Computed values

alpha-quartz silica (P3221), S_O defect, N↑ − N↓ equivalent to 1 μB at q = +1 and 0 μB at q = 0 / DFT-HSE06 (remark: such barriers missed their lab check, and real ones can be far lower) / classical h⁺ capture barrier (CCD curve crossing, q_initial = 0) 0.08 eV / Marcus barrier height for hole trapping at the defect with charge 0 0.06 eV
diamond cubic Si (Fd-3m), Ag on Si's site next to interstitial H, net spin 1 μB at charge +1 and 2 μB at charge 0 / DFT-r2SCAN (remark: the spin is unsure; the carrier changes its orbital on the way; from an extrapolated curve; such barriers missed their lab check, and real ones can be far lower) / classical h⁺ capture barrier (CCD curve crossing, q_initial = 0) 0.00 eV
hafnon (hafnium silicate), P_Si defect, N↑ − N↓ equivalent to 0 μB at q = +1 and 1 μB at q = 0 / DFT-r2SCAN (remark: one charge is never the lowest (negative U); the carrier changes its orbital on the way; from an extrapolated curve; such barriers missed their lab check, and real ones can be far lower) / classical electron capture barrier at charge +1 from the configuration coordinate diagram 0.57 eV / non-radiative electron-capture barrier by Marcus theory, starting from charge state +1 0.57 eV / Marcus barrier height for hole trapping at the defect with charge 0 0.73 eV
beta-silicon nitride (P63/m), Re_Si defect, net spin moment: 1 μB for charge -4, 2 μB for charge -5, metastable defect configuration for charge -5 / DD-r2SCAN (remark: one charge is never the lowest (negative U); an unsure charge correction; such barriers missed their lab check, and real ones can be far lower) / classical electron capture barrier at charge -4 from the configuration coordinate diagram 0.08 eV / non-radiative electron-capture barrier by Marcus theory, starting from charge state -4 0.05 eV
InGaZnO4 (IGZO) (P2/m), P_O defect, ordered cations, at the O site with nearest neighbours 3 In + 1 Zn (d_avg = 2.12 Å), spin moment 1 μB in the +4 charge state and 0 μB in the +3 charge state / DD-r2SCAN (remark: it has rearranged away from the named sites; one charge is never the lowest (negative U); an unsure charge correction; one vibration describes it poorly; from an extrapolated curve; such barriers missed their lab check, and real ones can be far lower) / classical electron capture barrier at charge +4 from the configuration coordinate diagram 0.16 eV
4H-SiC (P63mc), interstitial O, net spin 1 μB at charge +1 and 0 μB at charge 0, in a metastable form at charge 0 / DFT-r2SCAN (remark: the carrier changes its orbital on the way; from an extrapolated curve; such barriers missed their lab check, and real ones can be far lower) / classical h⁺ capture barrier (CCD curve crossing, q_initial = 0) 0.31 eV
baddeleyite-type hafnia, Mg_Hf defect, N↑ − N↓ equivalent to 1 μB at q = +1 and 0 μB at q = 0 / HISS (remark: the same atoms are lower as another defect; such barriers missed their lab check, and real ones can be far lower) / classical electron capture barrier at charge +1 from the configuration coordinate diagram 2.35 eV
wurtzite gallium nitride, Li_Ga defect, N↑ − N↓ equivalent to 2 μB at q = 0 and 1 μB at q = -1 / DD-r2SCAN (remark: from an extrapolated curve; such barriers missed their lab check, and real ones can be far lower) / classical electron capture barrier at charge 0 from the configuration coordinate diagram 1.55 eV / non-radiative electron-capture barrier by Marcus theory, starting from charge state 0 1.78 eV / classical h⁺ capture barrier (CCD curve crossing, q_initial = -1) 0.06 eV / Marcus barrier height for hole trapping at the defect with charge -1 0.02 eV
diamond-cubic germanium (Fd-3m), Co_Ge defect, N↑ − N↓ equivalent to 1 μB at q = 0 and 2 μB at q = -1 / DD-r2SCAN (remark: may be a broken-symmetry spin state; depends on the cell's size; from an extrapolated curve; such barriers missed their lab check, and real ones can be far lower) / classical electron capture barrier at charge 0 from the configuration coordinate diagram 1.52 eV / classical h⁺ capture barrier (CCD curve crossing, q_initial = -1) 0.34 eV
c-indium(III) oxide, Mo_In defect, on In bonded to 6 O at 2.19 Å on average, magnetization 1 μB per cell at charge +2 and 2 μB per cell at charge +1, not the lowest-energy form at charge +2 / DD-r2SCAN (remark: the host also self-traps holes; from an extrapolated curve; such barriers missed their lab check, and real ones can be far lower) / classical h⁺ capture barrier (CCD curve crossing, q_initial = +1) 0.62 eV
ordered Hf0.5Zr0.5O2 (Pc), Vac_O defect, O position, neighbour shell 2 Hf + 1 Zr averaging 2.11 Å, spin moment 0 μB at q = +2, 1 μB at q = +1 / DFT-HSE06 (remark: from an extrapolated curve; such barriers missed their lab check, and real ones can be far lower) / classical electron capture barrier at charge +2 from the configuration coordinate diagram 0.12 eV
m-zirconium dioxide, Vac_O defect, O site, CN = 4 (Zr), d_avg = 2.21 Å, M = 0 μB (q = 0), 1 μB (q = -1) / DFT-r2SCAN (remark: from an extrapolated curve; such barriers missed their lab check, and real ones can be far lower) / classical electron capture barrier at charge 0 from the configuration coordinate diagram 0.13 eV / non-radiative electron-capture barrier by Marcus theory, starting from charge state 0 0.14 eV
β-Ga2O3 (C2/m), vacancy of O next to interstitial H, on the O site with 3 Ga neighbours at a mean 1.91 Å, net spin 1 μB at charge +2 and 0 μB at charge +1, in a metastable form at charge +1 / HISS (remark: one charge is never the lowest (negative U); the pair isn't bound at some charges; the host also self-traps holes; such barriers missed their lab check, and real ones can be far lower) / classical h⁺ capture barrier (CCD curve crossing, q_initial = +1) 0.43 eV / Marcus barrier height for hole trapping at the defect with charge +1 0.42 eV
corundum (aluminum oxide), Ir_i defect, N↑ − N↓ equivalent to 0 μB at q = -1 and 1 μB at q = -2 / HISS (remark: the same atoms are lower as another defect; one vibration describes it poorly; such barriers missed their lab check, and real ones can be far lower) / classical electron capture barrier at charge -1 from the configuration coordinate diagram 0.35 eV
zinc-blende Si0.5Ge0.5 (F-43m), S_Si defect, alloy with ordered site occupancy, spin-only moment 1 μ_B at charge state +1, 0 μ_B at charge state 0 / DFT-r2SCAN (remark: from an extrapolated curve; such barriers missed their lab check, and real ones can be far lower) / classical electron capture barrier at charge +1 from the configuration coordinate diagram 0.93 eV